Calculations on rhombohedral germanium(II) selenide with HSE06 with spin-orbit coupling where it matters, averaged at 300 K yield an average hole effective mass (HSE06) of 0.27 m0.
Calculations on orthorhombic AgSr3HClF3 [Imm2] with HSE06 with spin-orbit coupling where it matters, averaged at 300 K, over all directions yield an average hole effective mass (HSE06) of 0.60 m0.